amorphous SiO₂ with a surface OH density of 4.1 nm⁻², band of the O-H stretch of OH bonded to Hf (the lower in wavenumber of 2 such; one mode per cell) at the reacting site before the step O-H* + O-Hf(OH)3* → (O)2Hf(OH)2* + H2O (earlier: HfCl4 binds at O-H and loses Cl as HCl, then H2O replaces the grafted group's Cl with OH, releasing HCl (three times)), simulation cell of 1.5 nm² by PBEsol (remark: such values missed their lab check in r2SCAN+rVV10; one small patch, and a learned potential made the glass) → harmonic vibrational wavenumber ν̃ 3732 1/cm